Co-Cu compound CoCu8 [I4/mmm, no. 139]; HSE12s; net magnetic moment: 0.2 μB per atom